First-principles data

formula, system, method, remark, result
amorphous Al2O3 bearing 7.2 OH groups per square nanometer, "reacted HCl (split into Cl (on Al) and H (on O)), adsorbed at an areal density of 0.90/nm²", r2SCAN on r2SCAN+rVV10 geometries, "one small patch, and a learned potential made the glass; the surface is metastable, as it has a lower form; other products may be lower", "vacuum level (VL) shift due to the adsorbate, referenced to the adsorbate-free surface -0.25 eV"
4H-silicon carbide, "Mg-on-Si substitution (Mg_Si), Si(k) site, total magnetization 2 μ_B (q = 0) and 1 μ_B (q = -1)", DD-r2SCAN, such values missed their lab check, "reorganization energy in charge state 0, from the optimized geometry of charge state -1 0.32 eV; Huang–Rhys factor S for relaxation in charge state 0 from the geometry of charge state -1 4.5; effective vibrational quantum ħΩ at charge 0 along the generalized coordinate Q between charge states 0 and -1 61 meV; reorganization energy in charge state -1, from the optimized geometry of charge state 0 0.35 eV; Huang–Rhys factor S for relaxation in charge state -1 from the geometry of charge state 0 4.6; effective vibrational quantum ħΩ at charge -1 along the generalized coordinate Q between charge states 0 and -1 67 meV"
amorphous SiO2 slab bearing 4.1 OH per square nanometer of surface, "band of the bend of OH bonded to Si (mixed with the Si-O stretch of OH bonded to Si; motion of the slab's own bonds; one mode per cell) at the reacting site after the step O-H* + Si2Cl6 → O-Si(SiCl3)Cl2* + HCl (SiCl3 = trichlorosilyl), 1.5 nm² per periodic cell", DFT-PBEsol, "not checked against measurements; one small patch, and a learned potential made the glass; the product may have lower forms", surface-normal component of the infrared intensity per cell 44 km/mol
Ba-alloyed SrTiO3 perovskite with 4 Ba on the Sr sublattice per 8 formula units, "one quasi-random cell, (001) film at 0% biaxial strain, space group Cc, pseudocubic axes a ≤ b, single domain at 0 K and fixed strain", DFT-PBEsol, "the same calculation in r2SCAN+rVV10 missed its lab check; for one orientation of the dopants; seems to include a switch that may be irreversible; the cell is polar, so this may be a frozen ferroelectric's response; omits the quantum motion that keeps real SrTiO3 non-polar", cross-plane relative permittivity ε_r from the D–E chord between ±1 MV/cm 282; out-of-plane polarization change ΔP_⊥ under a field of 1 MV/cm applied in the stiffer sense 6.68 μC cm⁻²; energy stored per unit volume at a through-thickness field of 1 MV/cm of the stiffer polarity 2.98 J/cm³
H-occupied O vacancy in amorphous Ga-Zn oxide with Ga:Zn = 1:2, "average, 4 sites, each with 2 Ga + 1 Zn around it", DFT-HSE06, a learned potential made the glass; not checked against measurements, "minimum one-step migration barrier of H from a metal cation to a lattice oxygen, giving OH, in the +1 charge state 1.41 eV; minimum single-hop migration barrier of H among metal sites, q = +1 1.62 eV"
clean W(100) surface, "one impact of a neutral 8 eV He atom, incident along the normal, on a line that passes 0.77 Å from W at the top and 1.23 Å from W 1.5 Å below the top, slab at 0 K, at the moment of the greatest force on the projectile", PBEsol on r2SCAN geometries, "not checked against measurements; one trajectory, not a mean", potential energy referenced to the undisturbed surface and a distant projectile 5.66 eV
reaction in which two HF molecules split the Si–C bond of Si(OH)3–CH3 (a cluster model of a low-dielectric-constant organosilicate) in water, "3 additional explicit water molecules, 1 M preassociated etchant, associative pathway", LC-ωPBE-D3(BJ)/SMD//B3LYP-D4, this method missed its lab check; the change with temperature is unreliable, decadic logarithm of the Eyring–Polanyi rate per bond in s⁻¹ at 80 °C with the pre-formed etchant complex at 1 mol dm⁻³ -14.0
reaction Mo(C6H6)2(g) + 6 O2(g) → Mo(s) + C6H6(g) + 6 CO2(g) + 3 H2(g), -, optB88-vdW//rev-vdW-DF2, "this method missed its lab check, putting depositions too far uphill", ΔE_elec of reaction -25.26 eV; reaction free energy at 200 °C with each gas at 1 bar -27.34 eV; reaction free energy at 300 °C with each gas at 1 bar -27.70 eV; reaction free energy at 400 °C with each gas at 1 bar -28.07 eV